Calculated properties

compound; space group; functional; result
orthorhombic Ag₂PtLa₃; Cmmm; DFT-r2SCAN; density 8.65 g/cm³
monoclinic BiPS₄; P2₁/c; r²SCAN+rVV10 shifted to the HSE06 gap; "refractive index at long wavelengths 2.67; electronic permittivity 7.10; refractive index at 589 nm 2.90; birefringence at long wavelengths 0.257; birefringence at 589 nm 0.332; Abbe number 8.4"
hexagonal ZnIr₂Mg₃Y₃; P6̄2m; DFT-r2SCAN; "elastic constant (C11) 124 GPa; elastic constant (C12) 58.0 GPa; elastic constant (C13) 68.2 GPa; elastic constant (C33) 117 GPa; elastic constant (C44) 41.3 GPa"
monoclinic CuBiF₆; C2/m; r²SCAN+U+rVV10; "nearest neighbours (Cu–F) 1.86 Å; nearest neighbours (Bi–F) 2.24 Å"
Ag2In2GeSe6; Cc; r²SCAN+rVV10; mean electron effective mass 0.19 electron masses
orthorhombic GaPSe₄; P222; r²SCAN+rVV10; computed least direct gap 1.91 eV
rhombohedral Ni₈CoSc₃; R3m; DFT-r2SCAN; "log moment slope with log volume 1.46; hydrostatic bulk modulus 160 GPa"
CaCl2·6H2O; P321; r²SCAN+rVV10; "quadrupole coupling size (Cl) 5.40 MHz; highest NQR line (Cl) 2.70 MHz"
rhombohedral InNi₁₆La₂; R3m; DFT-r2SCAN; "log moment slope with log volume 2.08; hydrostatic bulk modulus 152 GPa"
monoclinic KCu₂(SO₄)₂(OH)·H₂O; Cm; DFT-r2SCAN; mean electron effective mass 36.00 electron masses
orthorhombic SnBa₃P₄; Pnma; r²SCAN+rVV10; "computed least direct gap 0.88 eV; computed band gap with spin-orbit coupling 0.76 eV"
triclinic Pd₃As₂O₈; P1̄; DFT-r2SCAN; formation energy -0.86 eV per atom
tetragonal IrTa₂Ti₂; I4/mmm; DFT-r2SCAN; "interband ε2 (0.5 eV) 63; interband ε2 (0.75 eV) 54; interband ε2 (1 eV) 54; interband ε2 (1.25 eV) 43; interband ε2 (1.5 eV) 37; interband ε2 (2 eV) 20"
monoclinic Sn₃Na₄F₁₀; C2/c; DFT-r2SCAN; computed band gap 3.62 eV
triclinic C₁₀H₁₄Cu₂N₄O₈; P1̄; r²SCAN+rVV10; computed band gap 1.78 eV
Y3Ni3Si; C2/m; DFT-r2SCAN; "interband ε2 (3 eV) 9.9; interband ε2 (5 eV) 6.0"